Relaxed structures from a DFT study of Si on C's site near the interface of Al2O3 on 4H-SiC(0001)

They can include metastable forms and reference structures, such as a clean host or a free molecule. Learned potentials proposed many of the starting structures, and made any amorphous part.

A periodic cell (Al50C74H4O81Si76, charge +2), relaxed in r2SCAN:
285
Lattice="11.0974 0 0 -0.4268 11.0892 0 0.2194 0.2714 24.2736" pbc="T T T"
C 8.171 0.777 0.111
C 4.269 4.392 0.125
C 5.58 9.61 0.134
C 10.316 3.059 0.212
C 7.305 3.723 0.2
C 6.479 6.63 0.181
C 3.419 7.487 0.224
C 0.432 8.181 0.193
C 8.691 8.896 0.203
C 2.566 10.465 0.219
C 0.051 0.076 0.263
C 5.168 1.488 0.297
C 2.202 2.313 0.347
C 1.282 5.209 0.36
C 9.451 5.955 0.418
Si 4.726 6.135 0.675
Si 6.914 8.384 0.697
Si 6.48 0.239 0.777
Si 8.597 2.501 0.776
Si 5.6 3.241 0.812
Si 1.7 6.991 0.844
Si 3.901 9.2 0.814
Si 8.994 10.662 0.83
Si 0.451 1.823 0.867
Si 7.719 5.427 0.876
Si 0.865 9.87 0.854
Si 3.482 1.049 0.951
Si 2.635 4.026 0.973
Si 10.695 4.715 1.039
Si 9.91 7.675 0.963
C 4.712 6.161 2.599
C 6.952 8.439 2.604
C 6.463 0.274 2.717
C 8.591 2.507 2.72
C 5.591 3.243 2.732
C 3.853 9.216 2.686
C 9.026 10.658 2.736
C 3.461 1.039 2.805
C 0.484 1.788 2.767
C 2.607 3.999 2.827
C 7.718 5.458 2.778
C 1.748 6.949 2.768
C 9.881 7.692 2.826
C 0.905 9.912 2.755
C 10.708 4.724 2.876
Si 5.198 7.915 3.033
Si 7.325 10.146 3.347
Si 1.746 0.544 3.403
Si 9.864 1.293 3.382
Si 6.886 2.009 3.352
Si 3.904 2.769 3.416
Si 0.899 3.493 3.45
Si 8.984 4.221 3.424
Si 6.004 4.971 3.355
Si 3.041 5.729 3.389
Si 0.054 6.459 3.448
Si 8.158 7.191 3.374
Si 2.182 8.677 3.381
Si 10.294 9.426 3.4
Si 4.335 10.892 3.383
Si 5.178 7.925 5.218
C 1.746 0.548 5.303
C 9.872 1.313 5.29
C 6.878 2.014 5.27
C 3.885 2.77 5.309
C 0.882 3.488 5.33
C 8.989 4.243 5.315
C 6.014 4.945 5.275
C 2.982 5.67 5.301
C 0.053 6.457 5.33
C 8.181 7.197 5.286
C 2.152 8.681 5.295
C 10.287 9.435 5.298
C 7.362 10.206 5.267
C 4.311 10.932 5.29
Si 6.461 0.306 5.926
Si 3.434 1.071 5.943
Si 0.462 1.783 5.947
Si 8.57 2.523 5.934
Si 5.6 3.226 5.932
Si 7.711 5.48 5.934
Si 9.889 7.706 5.94
Si 9.038 10.703 5.93
Si 2.567 3.968 5.952
Si 10.7 4.731 5.952
Si 4.647 5.983 6.046
Si 1.747 6.944 5.96
Si 7.104 8.543 6.038
Si 0.869 9.934 5.95
Si 3.705 9.356 6.067
C 6.444 0.291 7.806
C 3.456 1.041 7.823
C 0.475 1.772 7.829
C 8.565 2.517 7.821
C 5.602 3.259 7.818
C 2.605 3.99 7.836
C 10.71 4.732 7.832
C 7.725 5.485 7.812
C 1.756 6.944 7.837
C 9.864 7.705 7.815
C 0.902 9.903 7.83
C 9.009 10.661 7.815
C 4.729 6.181 7.892
C 6.901 8.445 7.881
C 3.863 9.191 7.896
Si 8.139 0.793 8.462
Si 5.171 1.534 8.453
Si 2.177 2.274 8.479
Si 10.274 3.001 8.457
Si 7.304 3.773 8.476
Si 4.309 4.458 8.508
Si 1.319 5.216 8.482
Si 9.433 5.984 8.462
Si 6.459 6.698 8.489
Si 3.447 7.436 8.502
Si 0.47 8.173 8.478
Si 8.606 8.944 8.502
Si 5.601 9.675 8.504
Si 2.578 10.436 8.523
Si 10.716 11.14 8.467
C 8.114 0.782 10.35
C 5.17 1.545 10.316
C 10.264 2.985 10.332
C 9.449 6.001 10.327
C 10.723 11.118 10.342
C 2.19 2.277 10.378
C 7.31 3.795 10.386
C 4.316 4.472 10.382
C 1.323 5.203 10.378
C 6.46 6.701 10.367
C 3.45 7.44 10.385
C 0.48 8.161 10.362
C 8.582 8.943 10.359
C 5.582 9.654 10.392
C 2.596 10.428 10.399
Si 0.468 1.763 10.934
Si 8.546 2.505 10.924
Si 8.994 10.662 10.95
Si 6.403 0.293 11.01
Si 3.482 1.067 10.996
Si 5.616 3.258 10.968
Si 2.611 3.997 10.991
Si 10.683 4.727 10.962
Si 4.759 6.211 10.987
Si 1.744 6.914 11.001
Si 9.858 7.714 10.998
Si 6.873 8.419 11.031
Si 3.874 9.162 10.999
Si 0.895 9.877 10.991
Si 7.782 5.537 11.061
H 0.502 1.72 12.405
O 10.578 4.678 12.54
H 4.732 6.19 12.475
O 6.179 0.344 12.631
O 8.421 2.454 12.575
O 5.594 3.187 12.629
O 9.751 7.891 12.643
O 6.908 8.287 12.623
O 3.761 9.257 12.641
O 0.878 9.67 12.624
O 9.069 10.751 12.574
O 3.625 1.15 12.66
O 2.749 4.01 12.661
O 8.002 5.703 12.684
O 1.822 6.868 12.655
Al 4.254 10.831 13.514
Al 3.971 2.884 13.616
Al 8.116 7.438 13.589
Al 9.352 4.131 13.683
Al 1.993 8.482 13.72
Al 10.185 9.437 13.733
Al 9.576 1.058 13.786
Al 6.902 2.375 13.784
Al 2.551 5.435 13.96
O 10.331 2.641 14.135
O 10.519 11.141 14.41
O 7.967 1.039 14.62
O 7.738 3.782 14.609
O 8.698 8.928 14.631
O 2.711 10.166 14.616
O 5.134 1.933 14.653
O 3.932 4.402 14.744
O 2.878 7.1 14.743
O 0.461 8.723 14.799
O 2.071 1.756 14.851
Al 1.13 11.128 14.889
O 1.257 4.589 14.972
Al 0.709 2.846 15.058
O 9.758 5.261 15.057
O 5.165 10.449 15.145
O 7.612 6.836 15.251
Al 7.926 5.153 15.747
Al 6.693 11.18 15.785
Al 0.128 5.525 15.993
Al 3.836 9.621 16.083
Al 8.145 8.394 16.233
Al 4.753 1.393 16.275
Al 4.452 4.42 16.428
Al 2.856 7.178 16.503
O 10.964 2.406 16.622
Al 0.383 8.621 16.625
O 0.607 10.717 16.612
O 0.996 6.896 16.67
O 6.245 4.405 16.758
O 4.542 8.009 16.821
O 6.413 1.385 16.902
O 2.325 8.9 16.865
O 7.375 10.021 16.906
O 3.485 11.131 17.039
O 4.07 2.799 17.142
O 9.706 8.457 17.154
O 8.887 5.075 17.324
O 3.267 5.551 17.274
Al 0.238 0.972 17.568
O 0.339 4.714 17.639
Al 6.86 2.959 17.682
Al 10.035 3.581 17.742
O 7.299 7.454 17.721
Al 1.924 10.472 17.86
O 8.535 2.625 18.077
Al 5.635 7.782 18.2
O 1.853 1.139 18.374
Al 1.873 5.194 18.397
Al 8.662 6.498 18.358
O 9.667 11.223 18.54
Al 3.289 2.149 18.581
O 0.583 9.082 18.597
Al 7.117 10.318 18.681
O 5.54 9.489 18.879
Al 9.902 9.1 18.966
O 10.638 2.61 19.213
O 2.387 3.588 19.202
O 6.176 3.458 19.346
Al 9.153 1.465 19.387
O 9.835 7.259 19.429
O 2.669 10.041 19.377
O 4.607 1.2 19.462
O 5.366 6.451 19.497
O 7.369 0.817 19.56
O 8.186 9.306 19.604
Al 4.301 10.483 19.645
O 1.686 6.452 19.676
O 8.146 5.522 19.765
Al 1.781 8.415 19.8
Al 6.486 5.114 19.918
Al 1.018 2.842 20.083
Al 5.941 2.036 20.427
O 3.404 8.142 20.546
Al 9.437 6.287 20.913
O 10.222 9.713 20.921
O 1.515 1.369 21.017
Al 4.422 6.886 21.019
O 9.622 1.172 21.194
O 0.679 4.175 21.175
Al 1.504 5.808 21.407
Al 8.536 9.189 21.381
O 4.519 10.34 21.416
Al 11.16 0.272 21.462
O 1.373 9.048 21.498
O 4.422 2.55 21.584
O 3.416 5.474 21.584
O 11.021 6.82 21.743
O 8.298 7.406 21.716
O 7.201 2.332 21.791
O 6.447 5.138 21.763
O 5.722 7.874 21.832
O 9.247 4.683 22.015
Al 3.034 9.329 21.976
O 7.29 10.354 21.96
Al 2.984 1.44 22.08
Al 8.263 0.943 22.357
Al 5.765 9.597 22.434
Al 7.654 3.951 22.498
Al 6.887 6.777 22.524
Al 0.008 8.501 22.5
Al 3.932 4.05 22.568
Al 10.842 4.187 22.712
O 2.729 10.957 22.991
O 0.393 0.384 23.126
O 3.495 8.035 23.079
O 9.412 9.168 23.086
O 2.592 2.801 23.154
O 1.231 5.238 23.215
H 5.36 1.752 23.476
H 9.724 6.271 23.603

A periodic cell (Al50C74H4O81Si76, charge +3, net moment 1 μB), relaxed in r2SCAN:
285
Lattice="11.0974 0 0 -0.4268 11.0892 0 0.2194 0.2714 24.2736" pbc="T T T"
C 8.175 0.779 0.108
C 4.269 4.401 0.126
C 5.576 9.616 0.133
C 0.051 0.088 0.243
C 10.315 3.061 0.209
C 7.305 3.725 0.197
C 6.478 6.632 0.177
C 3.413 7.5 0.219
C 0.425 8.183 0.188
C 8.687 8.896 0.201
C 2.554 10.481 0.205
C 5.169 1.495 0.294
C 2.204 2.325 0.338
C 1.276 5.212 0.349
C 9.449 5.955 0.415
Si 4.73 6.141 0.675
Si 6.913 8.383 0.695
Si 6.482 0.241 0.776
Si 8.598 2.501 0.776
Si 5.604 3.246 0.814
Si 1.699 6.993 0.844
Si 3.9 9.207 0.816
Si 8.989 10.654 0.833
Si 0.456 1.831 0.869
Si 7.719 5.426 0.875
Si 0.865 9.86 0.856
Si 3.485 1.057 0.952
Si 2.641 4.033 0.975
Si 10.692 4.712 1.039
Si 9.907 7.671 0.963
C 4.714 6.168 2.602
C 6.953 8.438 2.603
C 6.46 0.277 2.714
C 8.59 2.508 2.718
C 5.591 3.247 2.733
C 3.849 9.222 2.682
C 0.9 9.916 2.75
C 9.024 10.658 2.736
C 3.459 1.045 2.803
C 0.484 1.792 2.766
C 2.608 4.008 2.828
C 7.719 5.459 2.779
C 1.748 6.953 2.765
C 9.88 7.692 2.825
C 10.708 4.726 2.875
Si 5.194 7.93 3.022
Si 7.318 10.146 3.34
Si 1.745 0.548 3.402
Si 9.862 1.295 3.381
Si 6.886 2.011 3.352
Si 3.904 2.774 3.417
Si 0.9 3.497 3.449
Si 8.986 4.22 3.425
Si 6.006 4.974 3.354
Si 3.044 5.739 3.385
Si 0.055 6.459 3.447
Si 8.159 7.19 3.372
Si 2.177 8.683 3.38
Si 10.29 9.425 3.4
Si 4.331 10.898 3.382
Si 5.168 7.938 5.211
C 1.744 0.549 5.3
C 9.866 1.302 5.287
C 6.879 2.007 5.269
C 3.888 2.774 5.309
C 0.892 3.494 5.329
C 8.998 4.233 5.315
C 6.025 4.948 5.276
C 3.01 5.705 5.299
C 0.062 6.453 5.329
C 8.19 7.184 5.286
C 2.138 8.687 5.293
C 10.281 9.431 5.296
C 7.328 10.177 5.264
C 4.305 10.934 5.289
Si 6.451 0.298 5.93
Si 3.431 1.07 5.943
Si 0.463 1.78 5.946
Si 8.573 2.515 5.937
Si 5.604 3.215 5.936
Si 7.73 5.464 5.941
Si 9.904 7.699 5.942
Si 0.865 9.935 5.948
Si 9.034 10.688 5.931
Si 2.58 3.972 5.955
Si 10.707 4.728 5.955
Si 1.752 6.952 5.963
Si 4.678 5.951 6.073
Si 7.145 8.506 6.058
Si 3.694 9.352 6.068
C 6.44 0.288 7.806
C 3.453 1.043 7.821
C 0.473 1.773 7.825
C 8.565 2.514 7.821
C 5.603 3.259 7.819
C 2.609 3.995 7.834
C 10.712 4.731 7.832
C 7.729 5.48 7.815
C 1.756 6.946 7.837
C 9.864 7.702 7.814
C 0.898 9.904 7.828
C 9.002 10.657 7.812
C 4.736 6.187 7.895
C 6.892 8.436 7.879
C 3.857 9.194 7.898
Si 8.136 0.791 8.465
Si 5.168 1.531 8.455
Si 2.175 2.274 8.478
Si 10.274 2.999 8.459
Si 7.307 3.768 8.483
Si 4.31 4.45 8.515
Si 1.319 5.217 8.485
Si 9.437 5.979 8.467
Si 6.467 6.688 8.505
Si 3.443 7.441 8.507
Si 0.472 8.175 8.481
Si 8.614 8.942 8.505
Si 5.593 9.675 8.506
Si 2.575 10.436 8.524
Si 10.715 11.14 8.466
C 8.112 0.781 10.349
C 5.168 1.544 10.316
C 10.263 2.984 10.333
C 9.448 6 10.329
C 10.721 11.117 10.339
C 2.189 2.277 10.375
C 7.31 3.794 10.387
C 4.316 4.473 10.383
C 1.322 5.202 10.378
C 6.459 6.699 10.373
C 3.449 7.439 10.386
C 0.478 8.16 10.361
C 8.579 8.942 10.357
C 5.58 9.652 10.389
C 2.593 10.428 10.399
Si 0.467 1.762 10.934
Si 8.546 2.504 10.929
Si 6.402 0.291 11.012
Si 3.48 1.066 10.998
Si 5.616 3.255 10.974
Si 2.608 3.996 10.993
Si 10.683 4.724 10.965
Si 4.758 6.211 10.994
Si 1.742 6.913 11.004
Si 9.858 7.711 11.001
Si 6.87 8.42 11.036
Si 3.871 9.163 11.002
Si 0.893 9.877 10.993
Si 8.992 10.664 10.952
Si 7.783 5.535 11.069
H 0.505 1.718 12.405
O 10.576 4.68 12.542
H 4.731 6.189 12.481
O 6.176 0.337 12.63
O 8.42 2.452 12.576
O 5.591 3.186 12.63
O 9.748 7.893 12.641
O 6.905 8.29 12.626
O 3.76 9.255 12.641
O 0.876 9.668 12.623
O 9.069 10.751 12.573
O 3.623 1.148 12.659
O 2.747 4.009 12.66
O 8 5.707 12.687
O 1.821 6.867 12.655
Al 4.254 10.829 13.517
Al 3.962 2.878 13.624
Al 8.115 7.441 13.594
Al 9.355 4.13 13.691
Al 1.993 8.481 13.724
Al 10.189 9.437 13.736
Al 9.578 1.058 13.789
Al 6.901 2.379 13.79
Al 2.553 5.435 13.963
O 10.335 2.641 14.135
O 10.526 11.143 14.407
O 7.967 1.04 14.62
O 7.741 3.783 14.61
O 8.7 8.931 14.63
O 2.711 10.168 14.616
O 5.136 1.932 14.652
O 3.931 4.402 14.743
O 2.88 7.102 14.742
O 2.081 1.766 14.844
O 0.462 8.716 14.799
Al 1.136 11.137 14.887
O 1.257 4.592 14.971
Al 0.713 2.85 15.058
O 9.758 5.265 15.06
O 5.164 10.452 15.147
O 7.611 6.84 15.253
Al 7.924 5.156 15.748
Al 6.695 11.179 15.785
Al 0.129 5.529 15.992
Al 3.837 9.623 16.084
Al 8.147 8.396 16.233
Al 4.757 1.39 16.275
Al 4.455 4.421 16.425
Al 2.861 7.179 16.502
O 10.969 2.405 16.622
Al 0.388 8.619 16.623
O 0.613 10.721 16.609
O 1.002 6.894 16.676
O 6.248 4.408 16.755
O 4.545 8.014 16.819
O 6.416 1.383 16.904
O 2.326 8.901 16.867
O 7.378 10.022 16.908
O 3.488 11.132 17.046
O 4.075 2.799 17.139
O 9.71 8.458 17.152
O 8.883 5.072 17.326
O 3.273 5.553 17.272
Al 0.241 0.97 17.565
O 0.337 4.714 17.637
Al 6.866 2.961 17.672
Al 10.035 3.581 17.739
O 7.304 7.458 17.724
Al 1.925 10.474 17.861
O 8.538 2.619 18.071
Al 5.639 7.785 18.193
O 1.852 1.142 18.38
Al 1.873 5.198 18.387
Al 8.665 6.497 18.356
O 9.677 11.223 18.548
Al 3.291 2.153 18.575
O 0.582 9.087 18.597
Al 7.116 10.321 18.68
O 5.542 9.489 18.885
Al 9.901 9.099 18.956
O 10.633 2.617 19.219
O 2.39 3.592 19.198
O 6.183 3.457 19.341
Al 9.157 1.468 19.383
O 9.835 7.262 19.43
O 2.668 10.041 19.382
O 4.605 1.204 19.467
O 5.37 6.45 19.489
O 7.371 0.819 19.567
O 8.19 9.314 19.604
Al 4.3 10.489 19.639
O 1.686 6.453 19.671
O 8.148 5.524 19.767
Al 1.781 8.414 19.792
Al 6.489 5.112 19.908
Al 1.022 2.842 20.073
Al 5.953 2.033 20.416
O 3.402 8.138 20.546
Al 9.436 6.287 20.909
O 10.225 9.704 20.937
O 1.518 1.371 21.02
Al 4.426 6.881 21
O 9.628 1.167 21.197
O 0.688 4.172 21.176
Al 11.167 0.269 21.448
Al 1.507 5.808 21.394
Al 8.532 9.189 21.377
O 4.51 10.345 21.418
O 1.373 9.049 21.497
O 4.43 2.557 21.587
O 3.417 5.479 21.584
O 11.021 6.814 21.746
O 8.299 7.407 21.719
O 7.203 2.332 21.792
O 6.443 5.137 21.76
O 5.715 7.872 21.832
O 9.247 4.683 22.015
Al 3.033 9.326 21.962
O 7.286 10.352 21.962
Al 2.995 1.45 22.067
Al 8.262 0.941 22.348
Al 5.759 9.597 22.427
Al 7.654 3.951 22.49
Al 6.883 6.776 22.515
Al -0.002 8.503 22.48
Al 3.942 4.058 22.56
Al 10.841 4.185 22.701
O 2.715 10.963 22.994
O 0.393 0.395 23.126
O 3.492 8.049 23.085
O 9.406 9.174 23.09
O 2.598 2.807 23.155
O 1.233 5.237 23.216
H 5.362 1.762 23.472
H 9.721 6.27 23.6

A periodic cell (Al50C74H4O81Si76, charge +4), relaxed in r2SCAN:
285
Lattice="11.0974 0 0 -0.4268 11.0892 0 0.2194 0.2714 24.2736" pbc="T T T"
C 8.152 0.792 0.111
C 4.263 4.397 0.123
C 5.58 9.626 0.14
C 10.295 3.059 0.193
C 7.293 3.742 0.198
C 6.498 6.659 0.182
C 3.429 7.493 0.217
C 0.448 8.165 0.17
C 8.759 8.905 0.195
C 2.568 10.466 0.206
C -0.385 11.073 0.213
C 5.154 1.498 0.295
C 2.184 2.296 0.326
C 1.28 5.202 0.35
C 9.452 5.966 0.414
Si 4.725 6.143 0.673
Si 6.866 8.412 0.741
Si 6.455 0.257 0.791
Si 8.575 2.528 0.784
Si 5.59 3.251 0.814
Si 1.714 6.98 0.835
Si 3.891 9.205 0.808
Si 0.425 1.853 0.855
Si 7.72 5.442 0.883
Si 0.889 9.837 0.867
Si 8.936 10.735 0.886
Si 3.47 1.05 0.95
Si 2.628 4.024 0.967
Si 10.697 4.722 1.036
Si 9.953 7.666 0.986
C 4.714 6.162 2.595
C 6.952 8.445 2.629
C 6.454 0.281 2.722
C 0.469 1.768 2.742
C 8.581 2.512 2.719
C 5.585 3.247 2.731
C 3.852 9.219 2.679
C 9.013 10.656 2.744
C 3.453 1.039 2.801
C 2.6 3.993 2.817
C 7.717 5.463 2.779
C 1.751 6.945 2.76
C 9.886 7.69 2.834
C 0.903 9.905 2.755
C 10.704 4.72 2.869
Si 5.176 7.918 3.035
Si 1.745 0.538 3.4
Si 9.851 1.307 3.394
Si 6.875 2.017 3.359
Si 3.9 2.768 3.416
Si 0.896 3.491 3.442
Si 8.981 4.226 3.428
Si 6.003 4.973 3.357
Si 3.04 5.723 3.384
Si 8.161 7.188 3.385
Si 2.183 8.671 3.382
Si 10.296 9.422 3.408
Si 7.302 10.155 3.371
Si 4.324 10.895 3.385
Si 0.062 6.454 3.453
Si 5.181 7.924 5.225
C 1.742 0.547 5.296
C 9.867 1.311 5.29
C 6.875 2.014 5.271
C 3.884 2.77 5.306
C 0.88 3.481 5.321
C 8.989 4.242 5.314
C 6.016 4.944 5.274
C 2.985 5.667 5.295
C 0.056 6.453 5.33
C 8.185 7.195 5.29
C 2.15 8.678 5.293
C 10.284 9.434 5.298
C 7.356 10.204 5.276
C 4.308 10.934 5.289
Si 6.456 0.308 5.932
Si 3.43 1.072 5.942
Si 0.46 1.78 5.948
Si 8.566 2.524 5.939
Si 5.598 3.225 5.934
Si 2.566 3.964 5.949
Si 7.712 5.477 5.938
Si 9.893 7.702 5.943
Si 0.867 9.934 5.949
Si 9.037 10.7 5.938
Si 10.7 4.727 5.952
Si 4.65 5.974 6.046
Si 1.75 6.94 5.961
Si 7.109 8.535 6.046
Si 3.699 9.36 6.063
C 6.443 0.29 7.808
C 3.454 1.04 7.819
C 0.474 1.77 7.826
C 8.565 2.516 7.822
C 5.601 3.259 7.817
C 2.604 3.988 7.831
C 10.71 4.728 7.83
C 7.726 5.483 7.813
C 1.757 6.941 7.835
C 9.865 7.703 7.814
C 0.903 9.901 7.827
C 9.009 10.661 7.817
C 4.731 6.179 7.888
C 6.903 8.444 7.884
C 3.866 9.186 7.888
Si 8.137 0.794 8.467
Si 5.169 1.535 8.455
Si 2.174 2.274 8.481
Si 10.273 3.001 8.46
Si 7.301 3.773 8.481
Si 4.306 4.455 8.509
Si 1.317 5.215 8.484
Si 9.432 5.983 8.463
Si 6.458 6.696 8.491
Si 3.445 7.434 8.504
Si 0.471 8.172 8.48
Si 8.609 8.944 8.507
Si 5.6 9.675 8.506
Si 2.576 10.437 8.522
Si 10.715 11.141 8.471
C 5.17 1.544 10.316
C 10.266 2.982 10.333
C 9.448 6.001 10.326
C 10.727 11.117 10.341
C 8.115 0.781 10.351
C 2.192 2.274 10.375
C 7.309 3.796 10.386
C 4.314 4.47 10.379
C 1.322 5.2 10.377
C 6.457 6.701 10.365
C 3.451 7.437 10.384
C 0.481 8.158 10.36
C 8.583 8.944 10.36
C 5.582 9.652 10.389
C 2.598 10.425 10.394
Si 0.473 1.76 10.94
Si 8.55 2.504 10.933
Si 6.408 0.288 11.018
Si 3.487 1.061 11.001
Si 5.618 3.254 10.977
Si 2.612 3.992 10.998
Si 10.686 4.721 10.966
Si 4.762 6.206 10.994
Si 1.748 6.908 11.006
Si 9.864 7.708 11.005
Si 6.877 8.416 11.036
Si 3.878 9.156 11.006
Si 0.9 9.871 10.995
Si 8.999 10.66 10.959
Si 7.785 5.534 11.069
H 0.51 1.718 12.41
O 10.567 4.683 12.543
H 4.736 6.186 12.481
O 6.178 0.336 12.632
O 8.424 2.46 12.578
O 5.59 3.184 12.631
O 9.754 7.891 12.643
O 6.905 8.292 12.626
O 3.761 9.253 12.643
O 0.884 9.665 12.623
O 9.076 10.755 12.578
O 3.625 1.141 12.66
O 2.745 4.006 12.662
O 7.995 5.716 12.684
O 1.826 6.864 12.655
Al 4.256 10.827 13.52
Al 3.957 2.874 13.631
Al 8.116 7.444 13.593
Al 9.359 4.122 13.699
Al 1.999 8.48 13.725
Al 10.196 9.437 13.74
Al 9.586 1.056 13.797
Al 6.902 2.382 13.79
Al 2.558 5.436 13.965
O 10.343 2.639 14.138
O 10.536 11.142 14.41
O 7.971 1.045 14.618
O 7.742 3.784 14.61
O 8.701 8.935 14.625
O 2.715 10.169 14.62
O 5.141 1.932 14.654
O 3.933 4.402 14.743
O 2.884 7.104 14.743
O 2.095 1.774 14.841
O 0.467 8.715 14.798
Al 1.146 11.146 14.889
O 1.262 4.594 14.971
Al 0.722 2.854 15.06
O 9.76 5.259 15.068
O 5.164 10.454 15.15
O 7.618 6.841 15.253
Al 7.923 5.156 15.747
Al 6.696 11.183 15.777
Al 0.135 5.53 15.992
Al 3.838 9.626 16.087
Al 8.15 8.399 16.225
Al 4.761 1.391 16.276
Al 4.458 4.424 16.423
Al 2.866 7.178 16.503
O 10.98 2.405 16.626
Al 0.399 8.619 16.616
O 0.626 10.735 16.614
O 1.007 6.895 16.679
O 6.25 4.411 16.753
O 4.547 8.017 16.819
O 6.419 1.381 16.908
O 2.328 8.903 16.875
O 7.383 10.028 16.9
O 4.078 2.801 17.139
O 9.718 8.469 17.137
O 3.487 11.138 17.052
O 8.875 5.063 17.332
O 3.276 5.553 17.274
Al 0.252 0.975 17.573
O 0.338 4.716 17.64
Al 6.872 2.964 17.665
Al 10.038 3.58 17.735
O 7.307 7.463 17.722
Al 1.93 10.478 17.867
O 8.544 2.61 18.063
Al 5.64 7.787 18.191
O 1.851 1.147 18.414
Al 1.877 5.197 18.386
Al 8.655 6.488 18.352
Al 3.297 2.158 18.575
O 0.583 9.091 18.604
O 9.702 11.22 18.574
Al 7.104 10.336 18.66
Al 9.899 9.088 18.919
O 5.543 9.494 18.886
O 10.632 2.617 19.224
O 2.394 3.591 19.209
O 6.192 3.46 19.339
Al 9.159 1.471 19.38
O 9.826 7.267 19.418
O 2.671 10.047 19.387
O 4.606 1.207 19.476
O 5.372 6.454 19.489
O 7.374 0.822 19.573
O 8.192 9.329 19.574
Al 4.303 10.491 19.643
O 1.694 6.456 19.669
O 8.143 5.536 19.777
Al 1.794 8.411 19.78
Al 6.485 5.115 19.908
Al 1.023 2.833 20.075
Al 5.961 2.037 20.41
O 3.414 8.147 20.544
Al 9.44 6.294 20.899
Al 4.431 6.887 21.001
O 10.206 9.663 20.987
O 1.485 1.364 21.079
O 9.628 1.16 21.199
O 0.683 4.172 21.168
Al 8.496 9.192 21.324
Al 11.153 0.246 21.41
Al 1.514 5.802 21.387
O 4.511 10.359 21.428
O 1.379 9.055 21.478
O 4.437 2.566 21.586
O 3.42 5.485 21.584
O 11.023 6.812 21.733
O 8.32 7.432 21.73
O 7.207 2.339 21.795
O 6.445 5.152 21.764
O 5.731 7.882 21.826
O 9.24 4.701 22.018
Al 3.034 9.333 21.958
O 7.288 10.351 21.968
Al 3.025 1.448 22.058
Al 8.257 0.946 22.343
Al 5.754 9.598 22.433
Al 7.65 3.962 22.491
Al 6.894 6.786 22.515
Al 0.017 8.494 22.452
Al 3.94 4.062 22.559
Al 10.837 4.206 22.69
O 2.681 10.966 22.989
O 2.595 2.792 23.149
O 3.511 8.061 23.08
O -0.193 11.232 23.138
O 1.228 5.235 23.209
O 9.357 9.141 23.151
H 5.356 1.758 23.474
H 9.726 6.291 23.6
